First-principles data

## Ir_5 cluster on the clean wurtzite ZnO(10-10) surface, unreacted with the surface
r2SCAN+rVV10 results
remark: this method missed its lab check; a larger cell may hold a lower, longer shape; rests on an intact structure that is metastable against reacting with the surface; the flat form isn't level
energy of the heaped or upright form less the flat-lying form: 0.27 eV

## Au_5/α-cristobalite SiO2(101) with 4.9 single Si–OH groups per nm², unreacted with the surface
DFT (PBEsol) results
remark: the same calculation in r2SCAN+rVV10 missed its lab check
energy of the heaped or upright form less the flat-lying form: -0.05 eV

## Cu6 cluster on Cu(111), unreacted with the surface
DFT (PBEsol) results
remark: the same calculation in r2SCAN+rVV10 missed its lab check
energy of the heaped or upright form less the flat-lying form: 0.40 eV

## Cu_3/ML-WS2 (ML = monolayer), unreacted with the surface
rev-vdW-DF2 results
remark: the same calculation in r2SCAN+rVV10 missed its lab check
energy of the heaped or upright form less the flat-lying form: -0.16 eV

## cluster of 2 Cu atoms on the 2×1-reconstructed Si(100) surface with one Cl adsorbed on each dimer atom, unreacted with the surface
rev-vdW-DF2 results
remark: the same calculation in r2SCAN+rVV10 missed its lab check; an atom lies within the surface; rests on an intact structure that is metastable against reacting with the surface
energy of the heaped or upright form less the flat-lying form: 1.40 eV

## Pd_2/ML-WSe2 (ML = monolayer), unreacted with the surface
HSE06+D3(BJ)//r2SCAN+rVV10 results
remark: the same calculation in r2SCAN+rVV10 missed its lab check
energy of the heaped or upright form less the flat-lying form: 1.95 eV

## a 6-atom Mo cluster on bare monoclinic HfO2(-111), unreacted with the surface
HSE06+D3(BJ)//r2SCAN+rVV10 results
remark: the same calculation in r2SCAN+rVV10 missed its lab check
energy of the heaped or upright form less the flat-lying form: -0.91 eV

## a 6-atom Ru cluster on bare WC(0001), ending in W, unreacted with the surface
r2SCAN+rVV10 results
remark: this method missed its lab check
energy of the heaped or upright form less the flat-lying form: 2.99 eV